First-principles data

At the transition-state theory on PBEsol level, a single Cu adatom on a pseudomorphic Co overlayer two atomic layers thick on Cu(111) (remark: not checked against measurements; the added element's arrangement is assumed; only a scale, as the barrier is under 3 kT) shows a site-to-site jump frequency per path along the easiest direction at 100 °C of 1.3e+11 s⁻¹, a site-to-site jump frequency per path along the easiest direction at 250 °C of 2.8e+11 s⁻¹ and a site-to-site jump frequency per path along the easiest direction at 400 °C of 4.3e+11 s⁻¹.
According to transition-state theory on PBEsol with r2SCAN+rVV10's prefactor, an isolated Co adatom on Ru(0001) covered with 0.25 ML of C (remark: not checked against measurements; the added element's arrangement is assumed) has a site-to-site jump frequency per path along the easiest direction at 25 °C of 0.058 s⁻¹, a site-to-site jump frequency per path along the easiest direction at 100 °C of 35 s⁻¹, a site-to-site jump frequency per path along the easiest direction at 250 °C of 53000 s⁻¹ and a site-to-site jump frequency per path along the easiest direction at 400 °C of 3.1e+06 s⁻¹.
At the transition-state theory on r2SCAN+rVV10 with RPBE's prefactor level, a single Cu adatom on Co(0001) with W in a quarter of its top layer (remark: not checked against measurements; the added element's arrangement is assumed) shows a site-to-site jump frequency per path along the easiest direction at 25 °C of 3.5e+07 s⁻¹, a site-to-site jump frequency per path along the easiest direction at 100 °C of 3e+08 s⁻¹, a site-to-site jump frequency per path along the easiest direction at 250 °C of 3.5e+09 s⁻¹ and a site-to-site jump frequency per path along the easiest direction at 400 °C of 1.4e+10 s⁻¹.
At the transition-state theory on RPBE with r2SCAN+rVV10's prefactor level, a single adatom of Mo on W(110) with one quarter of its top-layer sites taken by Ti (remark: not checked against measurements; the added element's arrangement is assumed) shows a site-to-site jump frequency per path along the easiest direction at 25 °C of 4.1e-11 s⁻¹, a site-to-site jump frequency per path along the easiest direction at 100 °C of 1.6e-06 s⁻¹, a site-to-site jump frequency per path along the easiest direction at 250 °C of 0.29 s⁻¹ and a site-to-site jump frequency per path along the easiest direction at 400 °C of 230 s⁻¹.
At the transition-state theory on PBEsol level, an isolated Mo adatom on Mo(110) with 0.25 ML of Mn substituted into the surface layer (remark: not checked against measurements; the added element's arrangement is assumed) shows a site-to-site jump frequency per path along the easiest direction at 25 °C of 4.5e-07 s⁻¹, a site-to-site jump frequency per path along the easiest direction at 100 °C of 0.0026 s⁻¹, a site-to-site jump frequency per path along the easiest direction at 250 °C of 50 s⁻¹ and a site-to-site jump frequency per path along the easiest direction at 400 °C of 12000 s⁻¹.
According to transition-state theory on r2SCAN+rVV10, a single P adatom on bare TiN(100) (remark: this method missed its lab check on barriers; the program warned about an electronic state) has a site-to-site jump frequency per path along the easiest direction at 25 °C of 2.8e-10 s⁻¹, a site-to-site jump frequency per path along the easiest direction at 100 °C of 8.2e-06 s⁻¹, a site-to-site jump frequency per path along the easiest direction at 250 °C of 1.0 s⁻¹ and a site-to-site jump frequency per path along the easiest direction at 400 °C of 700 s⁻¹.
According to transition-state theory on RPBE with r2SCAN+rVV10's prefactor, a single Zn adatom on Ta(110) (remark: the same calculation in r2SCAN+rVV10 missed its lab check on barriers) has a site-to-site jump frequency per path along the easiest direction at 25 °C of 3.9e+09 s⁻¹, a site-to-site jump frequency per path along the easiest direction at 100 °C of 1.2e+10 s⁻¹ and a site-to-site jump frequency per path along the easiest direction at 250 °C of 4e+10 s⁻¹.
According to transition-state theory on r2SCAN+rVV10, a single Cl adatom on Pt(111) (remark: this method missed its lab check on barriers; the program warned about an electronic state) has a site-to-site jump frequency per path along the easiest direction at 25 °C of 6.6e+07 s⁻¹, a site-to-site jump frequency per path along the easiest direction at 100 °C of 7.3e+08 s⁻¹, a site-to-site jump frequency per path along the easiest direction at 250 °C of 1.1e+10 s⁻¹ and a site-to-site jump frequency per path along the easiest direction at 400 °C of 5.1e+10 s⁻¹.
According to transition-state theory on PBEsol, a single Rh atom adsorbed on a pseudomorphic Ir single layer on Rh(111) (remark: not checked against measurements; the added element's arrangement is assumed) has a site-to-site jump frequency per path along the easiest direction at 25 °C of 2.3e+08 s⁻¹, a site-to-site jump frequency per path along the easiest direction at 100 °C of 1.5e+09 s⁻¹, a site-to-site jump frequency per path along the easiest direction at 250 °C of 1.2e+10 s⁻¹ and a site-to-site jump frequency per path along the easiest direction at 400 °C of 3.9e+10 s⁻¹.
According to transition-state theory on rev-vdW-DF2 with r2SCAN+rVV10's prefactor, a single Co atom adsorbed on graphene (remark: the same calculation in r2SCAN+rVV10 missed its lab check on barriers; functionals disagree on its spin) has a site-to-site jump frequency per path along the easiest direction at 25 °C of 660000 s⁻¹, a site-to-site jump frequency per path along the easiest direction at 100 °C of 1.5e+07 s⁻¹, a site-to-site jump frequency per path along the easiest direction at 250 °C of 5.5e+08 s⁻¹ and a site-to-site jump frequency per path along the easiest direction at 400 °C of 4e+09 s⁻¹.
According to transition-state theory on rev-vdW-DF2, a single Zn adatom on Si(111), with one CH3 on each top Si atom (remark: the same calculation in r2SCAN+rVV10 missed its lab check on barriers; the prefactor is assumed, and may be tenfold off; only a scale, as the barrier is under 3 kT) has a site-to-site jump frequency per path along the easiest direction at 25 °C of 5.3e+12 s⁻¹, a site-to-site jump frequency per path along the easiest direction at 100 °C of 6.9e+12 s⁻¹, a site-to-site jump frequency per path along the easiest direction at 250 °C of 1e+13 s⁻¹ and a site-to-site jump frequency per path along the easiest direction at 400 °C of 1.3e+13 s⁻¹.
According to transition-state theory on PBEsol with r2SCAN+rVV10's prefactor, a single molybdenum atom on the (0001) face of osmium (remark: the same calculation in r2SCAN+rVV10 missed its lab check on barriers) has a site-to-site jump frequency per path along the easiest direction at 25 °C of 110 s⁻¹, a site-to-site jump frequency per path along the easiest direction at 100 °C of 14000 s⁻¹, a site-to-site jump frequency per path along the easiest direction at 250 °C of 3.5e+06 s⁻¹ and a site-to-site jump frequency per path along the easiest direction at 400 °C of 7.3e+07 s⁻¹.